DFT results

Formula, Symmetry, Case, Functional, Remark, Result
Cd4MnSeTe4, R3m, -, r2SCAN meta-GGA, not the ground state, largest spin moment on one atom 4.578 μB
GdCuOSe, P4/nmm, -, HSE06 hybrid DFT, -, largest spin moment on one atom 6.932 μB
CeSeH, P63/mmc, -, r2SCAN meta-GGA, -, largest spin moment on one atom 0.915 μB
magnesium vanadium oxide (Mg2V3O8), P6_3mc, lattice parameters set to Mg2Mo3O8 values, HISS, -, largest spin moment on one atom 0.854 μB
EuOH, R-3m, -, PBEsol+SOC, -, "largest spin moment on one atom 6.027 μB; largest orbital moment on one atom, in size 0.869 μB"
Sr2MnO2Cl2, I4/mmm, uniaxially strained by -0.8% along [001], r2SCAN meta-GGA, -, "largest spin moment on one atom 4.238 μB; energy relative to the unstrained cell 0.279 meV/atom; uniaxial stress, positive in tension -0.628 GPa"
In2MnZnF6, Fm-3m, -2% biaxial strain in the (110) plane, HSE06 hybrid DFT, -, "largest spin moment on one atom 4.448 μB; energy relative to the unstrained cell 3.977 meV/atom; mean in-plane stress, positive in tension -2.196 GPa"
Cs2KCuF6, Fm-3m, "-2.4% biaxial strain in the (111) plane, other dimensions held", HSE12, -, "largest spin moment on one atom 1.354 μB; energy relative to the unstrained cell 5.928 meV/atom; mean in-plane stress, positive in tension -2.324 GPa"
magnesium vanadium oxide (MgVO3), Cmcm, -, rSCAN, -, largest spin moment on one atom 1.017 μB
defect chalcopyrite manganese thiogallate, -, -1.5% (001) biaxial strain, DD-r2SCANH, -, largest spin moment on one atom 4.475 μB
YFe2GeSi, I4mm, -0.75% (001) biaxial strain, r2SCAN+SOC, "doubtful: the cells may be in different spin or electronic states, so their differences needn't come from the stated change", "largest spin moment on one atom 1.961 μB; largest orbital moment on one atom, in size 0.048 μB"
LaBiFeAlO6, R3, -, TPSS, not the ground state, largest spin moment on one atom 0.877 μB